Calculated properties

- C on Si's site with added F near the interface of nitrided SiO2 on the polar faces of 4H-SiC, depth 0.7 Å into 4H-SiC measured from interface 1, the (0001) Si face of 4H-SiC facing nitrided SiO2: DFT (r2SCAN) (remark: one site in one model; not checked against measurements) passivation reaction energy (negative if exothermic) exchanging atoms with F2 molecules (Fermi level at mid-gap of 4H-SiC) -4.39 eV, passivation reaction energy (negative if exothermic) from HF, releasing 1/2 H2 (Fermi level at mid-gap of 4H-SiC) -1.58 eV
- an N dangling bond (backed by three Ga) with added F near the interface of Si3N4 on the polar faces of GaN, 1.1 Å into the GaN from interface 2, the N face, (000-1), of GaN against Si3N4: hybrid DFT (HSE06) (remark: one site in one model; the site was built around H, so may be tight; a lower structure may be missing; the passivant doesn't stay bonded at the defect; the defect moves or rebonds away from this site; its depth differs with its charge; not checked against measurements) passivation reaction energy (negative if exothermic) exchanging atoms with F2 molecules (Fermi level at mid-gap of GaN) -2.29 eV, passivation reaction energy (negative if exothermic) from HF, releasing 1/2 H2 (Fermi level at mid-gap of GaN) 0.61 eV
- V_N–F complex near the Al2O3/Al0.25Ga0.75N(0001) interface, 1.5 Å inside Al0.25Ga0.75N from interface 1, Al2O3/Al0.25Ga0.75N on the (0001) Ga face: hybrid DFT (HSE06) (remark: one site in one model; the defect moves or rebonds away from this site; not checked against measurements) passivation reaction energy (negative if exothermic) exchanging atoms with F2 molecules (Fermi level at mid-gap of Al0.25Ga0.75N) -3.47 eV, passivation reaction energy (negative if exothermic) from HF, releasing 1/2 H2 (Fermi level at mid-gap of Al0.25Ga0.75N) -0.56 eV
- a Ge dangling bond (backed by three Ge) with added F near the interface of GeO2 on Ge(001), 1.4 Å into the Ge from interface 2: HISS (remark: one site in one model; the site was built around H, so may be tight; a lower structure may be missing; not checked against measurements) passivation reaction energy (negative if exothermic) exchanging atoms with F2 molecules (Fermi level at mid-gap of Ge) -3.50 eV, passivation reaction energy (negative if exothermic) from HF, releasing 1/2 H2 (Fermi level at mid-gap of Ge) -0.46 eV
- substitutional carbon (C_O) with additional fluorine near the a-SiO2/a-InGaZnO4 heterointerface, 5.4 Å from interface 1 on the amorphous InGaZnO4 side: hybrid DFT (HSE06) (remark: one site in one model; includes a wider rearrangement of the stack; a lower state of another sort isn't counted; an unsure charge correction; not checked against measurements) passivation reaction energy (negative if exothermic) exchanging atoms with F2 molecules (Fermi level at mid-gap of amorphous InGaZnO4) -3.91 eV, passivation reaction energy (negative if exothermic) from HF, releasing 1/2 H2 (Fermi level at mid-gap of amorphous InGaZnO4) -1.01 eV
- •N≡Ga3 dangling bond with an added F, near the interface of Al2SiO5 on GaN(0001), 1.2 Å inside GaN from interface 2, Al2SiO5/GaN on the (000-1) N face: DFT (r2SCAN) (remark: one site in one model; the site was built around H, so may be tight; a lower structure may be missing; the passivant doesn't stay bonded at the defect; the defect moves or rebonds away from this site; its depth differs with its charge; not checked against measurements) passivation reaction energy (negative if exothermic) exchanging atoms with F2 molecules (Fermi level at mid-gap of GaN) -2.92 eV, passivation reaction energy (negative if exothermic) from HF, releasing 1/2 H2 (Fermi level at mid-gap of GaN) -0.10 eV
- defect complex V_O + 2 F near the heterointerface of a monoclinic HfO2(001) film on amorphous SiO2, 0.6 Å from interface 1 on the amorphous SiO2 side: DFT (r2SCAN) (remark: one site in one model; not checked against measurements) passivation reaction energy (negative if exothermic) exchanging atoms with F2 molecules (Fermi level at mid-gap of monoclinic HfO2) -7.71 eV, passivation reaction energy (negative if exothermic) from 2 HF, releasing H2 (Fermi level at mid-gap of monoclinic HfO2) -2.08 eV
- SiO2 on Si(001) (model 2), Si dangling bond (backed by three Si, a centre of the Pb family) with added F near the interface, 1.1 Å into the Si from interface 1: DFT (r2SCAN) (remark: one site in one model; the site was built around H, so may be tight; a lower structure may be missing; not checked against measurements) passivation reaction energy (negative if exothermic) exchanging atoms with F2 molecules (Fermi level at mid-gap of Si) -4.74 eV, passivation reaction energy (negative if exothermic) from HF, releasing 1/2 H2 (Fermi level at mid-gap of Si) -1.92 eV